{"formula": "CoGaGe", "sg": "P4/nmm", "case": "manganese at the cobalt position, 1 out of 8", "xc": "PBEsol+DMFT", "largest lasting moment of a d shell in the paramagnet [μB]": 0.442, "largest instantaneous moment of a d shell [μB]": 1.934}
{"formula": "ScZnCrO4", "sg": "Imma", "xc": "PBEsol+DMFT", "largest lasting moment of a d shell in the paramagnet [μB]": 2.909, "largest instantaneous moment of a d shell [μB]": 3.052}